DFT results

Compound, Symmetry, System, Functional, Remark, Isotropic hyperfine interaction with the ²⁹Si nucleus [MHz], A_dip(²⁹Si) (A∥ = A_iso + 2A_dip) [MHz]
4H-SiC, P63mc, "substitutional fluorine impurity at the carbon site adjacent to nitrogen at an interstitial site (F_C–N_i), 4H polytype, charge +1, spin 1/2, on the hexagonal site of C, about Cs symmetry, nucleus: Si with 4 C at 1.88 Å, 4.26 Å from the atom with the most spin", DD-PBE0 on HSE06 geometries, "a lower, rearranged state exists; the isotropic part lacks core polarization", -12.0, -4.16
Si, -, "substitutional antimony dopant adjacent to a native silicon interstitial (Sb_Si–Si_i), charge 0, spin 1/2, about Cs symmetry, nucleus: Si with 4 Si at 2.32 to 2.37 Å, 5.08 Å from the atom with the most spin, mean of 2 alike", hybrid DFT (HSE06), the isotropic part lacks core polarization, -43.1, -3.43